Simulation summary

Compound	System	Method	Remark	Result
Br in place of one Si atom 5.1 Å below the Si-terminated C49-TiSi2(021) surface	axes a < c < b	rev-vdW-DF2	this method missed its lab check on pure metals; the real surface would probably be partly covered by its own adatoms	E_f(Br_Si) vs. HBr(g) − 0.5 H2(g) and solid Si 2.58 eV
Pd substituting for one Ru atom at a depth of 0.3 Å in Ru(10-11)	-	BEEF-vdW on rescaled rev-vdW-DF2 geometries	the same calculation in rev-vdW-DF2 missed its lab check on pure metals	E_f(Pd_Ru) with respect to solid Pd and Ru -0.30 eV; energy of the impurity at this site relative to the same kind of site 4.4 Å deep (negative means more stable here) -0.88 eV
Ta substituting for one Mo atom at a depth of 2.5 Å in Mo(111)	-	rev-vdW-DF2	this method missed its lab check on pure metals	E_f(Ta_Mo) with respect to solid Ta and Mo -0.31 eV; energy of the impurity at this site relative to the same kind of site 5.2 Å deep (negative means more stable here) 0.05 eV
Cu in place of one Ti atom 5.1 Å below the Si/Ti-terminated TiSi(210) surface	axes b < c < a	r²SCAN+rVV10 on rescaled rev-vdW-DF2 geometries	the same calculation in rev-vdW-DF2 missed its lab check on pure metals	E_f(Cu_Ti) with respect to solid Cu and Ti 3.11 eV
substitutional Br on one Al site 2.9 Å below the Al-terminated NiAl(100) surface	-	BEEF-vdW on rescaled rev-vdW-DF2 geometries	the same calculation in rev-vdW-DF2 missed its lab check on pure metals; the clean slab may be magnetic; run without spin, though it may be magnetic	E_f(Br_Al) vs. HBr(g) − 0.5 H2(g) and solid Al 4.32 eV
Co_Cu in the outermost atomic layer of Cu(111)	-	BEEF-vdW on rescaled rev-vdW-DF2 geometries	the same calculation in rev-vdW-DF2 missed its lab check on pure metals	formation energy of substitutional Co with respect to elemental solid Cu and ferromagnetic bulk Co 0.92 eV